compound  space group  system  theory  remark  result  lab value
Co3Al4 (10-11)  R-3m, No. 166  3.4 Å thick  DFT-PBEsol  -  magnetization M 0.30 Bohr magnetons per atom  -
TlInF3  C2/m  (010) surface, 6.5 Å film  DFT-r2SCAN  -  mean distance to the closest neighbouring atom 2.191 angstrom; extent of the slab's atomic coordinates along the surface normal 4.792 angstrom; min. internuclear distance 2.078 angstrom  -
NbIr7  Fm-3m, No. 225  -  r2SCAN+SOC  -  density of states N(E) averaged over approximately E_F ± 0.4 eV 0.724 states/eV per atom  -
Al2Si2O7  C2/m, No. 12  -  r2SCAN+D3(BJ)  -  enthalpy of formation -3.11 eV per atom  Al2Si2O7 (metakaolinite): formation enthalpy = -792.7 kcal/mol, or -3.125 eV/atom (298 K)
Pd5PtB4  C2, No. 5  -  DFT-r2SCAN  -  B_0 194 GPa  -
Pd8AgTe2  C2/m  (100) surface, 13.8 Å film  DFT-r2SCAN  -  density of states N(E) averaged over approximately E_F ± 0.2 eV 0.508 states/eV per atom  -
InAl3AsSb3  Cm  (010) surface, 10.8 Å film  optPBE-vdW  doubtful: it includes the strain energy of another functional's geometry  surface energy 0.57 J/m²  -
Sc3GaAlN5 (010)  Imm2, No. 44  6.6 Å thick  vdW-DF-cx  doubtful: it includes the strain energy of another functional's geometry  surface energy 1.45 J/m²  -